DFT results

Fe3AlGe (space group R-3m), (10-11) facet, d_slab = 4.2 Å / PBEsol / calculated energy gap 0.00 eV
K2VCl3F (space group Immm), (010) facet, d_slab = 7.3 Å / PBEsol (remark: not the ground state) / magnetic moment per atom 0.43 μ_B/atom
LaCoPO, (100) film, about 10 Å thick, with Y for the outermost La / r2SCAN (remark: doubtful) / N(E) within ~0.2 eV of E_F 0.267 states/eV per atom
BeHfSi (space group P63/mmc), gallium on the silicon site, sublattice concentration 1/24 / PBEsol (remark: doubtful) / ΔE_sub 0.55 eV
RbInPo (space group Cmcm) / MS0 (remark: doubtful: it includes the strain energy of another functional's geometry) / ΔH_f -0.55 eV atom⁻¹
CaIrO4 (space group P21/c), platinum on the iridium site, sublattice concentration 1/4 / BEEF-vdW (remark: doubtful: it includes the strain energy of another functional's geometry) / ΔE_sub 1.42 eV
Lu2SiO5 (space group P21/c), Nb substituting for Lu (site 2 of 2), 1 in 8 / r2SCAN / ΔE_sub 4.69 eV
Mn8Co (space group I4/mmm) / r2SCAN (remark: not the ground state; doubtful) / second-order elastic constant C33 406.2 GPa / second-order elastic constant C44 190.8 GPa / ν_H 0.314 / longitudinal wave velocity of the polycrystalline aggregate 7.380 km/s / shear sound speed (polycrystalline) 3.839 km/s / Debye temperature from elastic wave velocities 586.4 K
B4PAs2Sb (space group Cm) / PBEsol / bulk modulus K 136 GPa
gahnite (zinc aluminate), selenium on the zinc site, 12.5% Se-doped / GW (G₀W₀@r²SCAN) / calculated widest band gap in the vicinity of the Fermi level 4.613 eV / calculated occupied-unoccupied gap 4.613 eV
W2SeTe3 (space group Cm), sheet, 1 layer / r²SCAN+SOC (remark: doubtful) / CBM depth below vacuum 3.51 eV
Zn4CuNiSe8 (space group F-43m) / PBEsol+DMFT / largest long-lived d-shell local moment in the paramagnetic state 0.208 μB / max. d-shell μ_inst 1.143 μB / quasiparticle mass enhancement factor m*/m_b 1.104
MgCd4Zn2Te7 (space group Imm2), Al substituting for Zn (site 1 of 2), 1 in 4 / PBEsol / calculated widest band gap in the vicinity of the Fermi level 0.861 eV / calculated occupied-unoccupied gap 0.000 eV
brookite titania, (010) facet, d_slab = 9.2 Å / SCAN / ionization energy 8.26 eV; vs expt.: TiO2 (anatase, I41/amd): ionisation energy 7.3 eV (valence band maximum relative to vacuum)
Ni2Zr3Ge4 (space group C2/m) / PBEsol / N(E) within ~0.2 eV of E_F 0.500 states/eV per atom / isotropic shear modulus μ (Hill approximation) 58.93 GPa / E_Hill 156.0 GPa / ν_H 0.324 / longitudinal wave velocity of the polycrystalline aggregate 5.385 km/s / shear sound speed (polycrystalline) 2.748 km/s
ScHfMo4 (space group F-43m), tantalum on the molybdenum site, sublattice concentration 1/16 / rev-vdW-DF2 / N(E) within ~0.4 eV of E_F 0.885 states/eV per atom